{"compound": "Al2Si2SO5", "space_group": "Cm", "method": "PBEsol", "aggregate shear-wave velocity V_S [km/s]": 4.935, "Debye temperature Θ_D from the average sound velocity [K]": 717.6}
{"compound": "cubic ordered MnRu2Sb0.25As0.75", "space_group": "Pm-3m", "method": "MACE-MPA-0 (machine-learned potential)", "aggregate shear-wave velocity V_S [km/s]": 2.683, "Debye temperature Θ_D from the average sound velocity [K]": 371.4}
{"compound": "Ce4Cu3PtIn2", "space_group": "Amm2", "method": "PET-OMat-S (machine-learned potential)", "aggregate shear-wave velocity V_S [km/s]": 1.745, "Debye temperature Θ_D from the average sound velocity [K]": 205.4}
{"compound": "Hg2Zn6S6TeSe", "space_group": "Pm", "method": "MACE-MPA-0+D3(BJ) (machine-learned potential)", "aggregate shear-wave velocity V_S [km/s]": 1.805, "Debye temperature Θ_D from the average sound velocity [K]": 216.4}
{"compound": "rhombohedral As2Au3H3La3P", "space_group": "R3", "method": "PBEsol", "aggregate shear-wave velocity V_S [km/s]": 2.307, "Debye temperature Θ_D from the average sound velocity [K]": 293.1}
{"compound": "Rh3NiPt3", "space_group": "Cmcm", "method": "PET-OMat-S (machine-learned potential)", "aggregate shear-wave velocity V_S [km/s]": 2.498, "Debye temperature Θ_D from the average sound velocity [K]": 342.8}
{"compound": "hexagonal Fe6Ge2Si", "space_group": "P-62m", "method": "r2SCAN", "aggregate shear-wave velocity V_S [km/s]": 2.938, "Debye temperature Θ_D from the average sound velocity [K]": 426.6}
{"compound": "CuPt2NiAl4", "space_group": "Pmmm", "method": "MACE-MPA-0 (machine-learned potential)", "remark": "doubtful: it relaxed to a cell whose proportions differ from the given one's by over 8%", "aggregate shear-wave velocity V_S [km/s]": 2.278, "Debye temperature Θ_D from the average sound velocity [K]": 320.3}
{"compound": "CuAgAu2In2Al2Te8", "space_group": "C2", "method": "PET-OMAD-S (machine-learned potential)", "aggregate shear-wave velocity V_S [km/s]": 1.605, "Debye temperature Θ_D from the average sound velocity [K]": 171.9}
{"compound": "Ca8Bi3AsO2", "space_group": "Amm2", "method": "SevenNet-l3i5+D3(BJ) (machine-learned potential)", "aggregate shear-wave velocity V_S [km/s]": 1.796, "Debye temperature Θ_D from the average sound velocity [K]": 205.0}
{"compound": "monoclinic CoIr3Pd2Y8", "space_group": "Pm", "method": "PET-OMat-S (machine-learned potential)", "aggregate shear-wave velocity V_S [km/s]": 1.944, "Debye temperature Θ_D from the average sound velocity [K]": 229.1}
{"compound": "monoclinic CuSScSe", "space_group": "Cm", "method": "r2SCAN", "aggregate shear-wave velocity V_S [km/s]": 2.806, "Debye temperature Θ_D from the average sound velocity [K]": 347.6}
{"compound": "hexagonal ordered Zr6IrTe0.5Se1.5", "space_group": "P-6", "method": "PET-OMat-S (machine-learned potential)", "aggregate shear-wave velocity V_S [km/s]": 2.342, "Debye temperature Θ_D from the average sound velocity [K]": 284.8}
{"compound": "monoclinic P2PdPt3Te6", "space_group": "C2/m", "method": "MACE-MPA-0 (machine-learned potential)", "aggregate shear-wave velocity V_S [km/s]": 1.517, "Debye temperature Θ_D from the average sound velocity [K]": 173.1}
{"compound": "tetragonal AsBa8H4Sb3", "space_group": "I4mm", "method": "PET-MAD-S 1.6 (machine-learned potential)", "aggregate shear-wave velocity V_S [km/s]": 1.986, "Debye temperature Θ_D from the average sound velocity [K]": 207.9}
{"compound": "HfZrN", "space_group": "P2/m", "method": "PBEsol", "aggregate shear-wave velocity V_S [km/s]": 2.606, "Debye temperature Θ_D from the average sound velocity [K]": 348.0}
{"compound": "Y4Hf2As5P", "space_group": "Cm", "method": "PET-OMat-S (machine-learned potential)", "aggregate shear-wave velocity V_S [km/s]": 2.876, "Debye temperature Θ_D from the average sound velocity [K]": 336.4}
{"compound": "orthorhombic AgCs2CuO2", "space_group": "Fmmm", "method": "MACE-MPA-0 (machine-learned potential)", "aggregate shear-wave velocity V_S [km/s]": 1.182, "Debye temperature Θ_D from the average sound velocity [K]": 132.4}
{"compound": "RbMn2Cr3S8", "space_group": "Cm", "method": "SevenNet-l3i5 (machine-learned potential)", "aggregate shear-wave velocity V_S [km/s]": 2.545, "Debye temperature Θ_D from the average sound velocity [K]": 312.2}
{"compound": "orthorhombic ordered Hf0.125Zr0.125Ti0.75N", "space_group": "Fmmm", "method": "GFN1-xTB (tight binding)", "aggregate shear-wave velocity V_S [km/s]": 3.957, "Debye temperature Θ_D from the average sound velocity [K]": 622.5}
{"compound": "monoclinic Ag4Al2Ga", "space_group": "Pm", "method": "PET-MAD-S 1.6 (machine-learned potential)", "aggregate shear-wave velocity V_S [km/s]": 1.790, "Debye temperature Θ_D from the average sound velocity [K]": 234.7}
{"compound": "orthorhombic ordered Ba0.5Sr0.5AgAs0.5Sb0.5", "space_group": "Imm2", "method": "MACE-MPA-0 (machine-learned potential)", "aggregate shear-wave velocity V_S [km/s]": 1.995, "Debye temperature Θ_D from the average sound velocity [K]": 215.4}
{"compound": "cubic MnNi6Sn", "space_group": "Fm-3m", "method": "PET-OMat-S (machine-learned potential)", "aggregate shear-wave velocity V_S [km/s]": 2.903, "Debye temperature Θ_D from the average sound velocity [K]": 420.2}
{"compound": "monoclinic ordered Y2NBr0.5Cl2.5", "space_group": "Cm", "method": "SevenNet-l3i5+D3(BJ) (machine-learned potential)", "aggregate shear-wave velocity V_S [km/s]": 2.268, "Debye temperature Θ_D from the average sound velocity [K]": 265.6}
{"compound": "monoclinic ordered AgCuAl0.5In0.5GaSe2Te2", "space_group": "C2", "method": "PET-MAD-S 1.6 (machine-learned potential)", "aggregate shear-wave velocity V_S [km/s]": 1.862, "Debye temperature Θ_D from the average sound velocity [K]": 207.8}
{"compound": "rhombohedral Al3In5Pt6Si", "space_group": "R3", "method": "r2SCAN", "aggregate shear-wave velocity V_S [km/s]": 2.034, "Debye temperature Θ_D from the average sound velocity [K]": 258.1}
{"compound": "Cu2HfS2Se", "space_group": "C2/m", "method": "PBEsol", "aggregate shear-wave velocity V_S [km/s]": 1.899, "Debye temperature Θ_D from the average sound velocity [K]": 236.2}
{"compound": "orthorhombic AgIrMo2Ru10W2", "space_group": "Imm2", "method": "SevenNet-0 (machine-learned potential)", "aggregate shear-wave velocity V_S [km/s]": 2.121, "Debye temperature Θ_D from the average sound velocity [K]": 291.3}
{"compound": "monoclinic ordered HfTe0.5Se3.5", "space_group": "Pm", "method": "r2SCAN", "aggregate shear-wave velocity V_S [km/s]": 2.175, "Debye temperature Θ_D from the average sound velocity [K]": 242.0}
{"compound": "GaIn4BP6", "space_group": "Cm", "method": "PET-MAD-S 1.6+D3(BJ) (machine-learned potential)", "aggregate shear-wave velocity V_S [km/s]": 2.809, "Debye temperature Θ_D from the average sound velocity [K]": 334.3}
{"compound": "monoclinic Ba3Ni2O6Zn", "space_group": "C2", "method": "rigid-ion Morse (force field)", "aggregate shear-wave velocity V_S [km/s]": 2.253, "Debye temperature Θ_D from the average sound velocity [K]": 291.5}
{"compound": "monoclinic BeCd4MgTe8Zn2", "space_group": "Cm", "method": "MACE-MPA-0 (machine-learned potential)", "aggregate shear-wave velocity V_S [km/s]": 1.692, "Debye temperature Θ_D from the average sound velocity [K]": 176.4}